Computed values

[ωB97M-V/SMD//B3LYP-D4] Si–N bond cleavage in the silicon oxynitride cluster model Si(OSiH3)3-NHSiH3 by H2F3⁻ in aqueous solution, explicit solvation by 3 further H2O, 1 mol dm⁻³ etchant, by an associative mechanism (remark: this method missed its lab check): electronic energy of the product complex relative to the separated reactants = -116.2 kJ/mol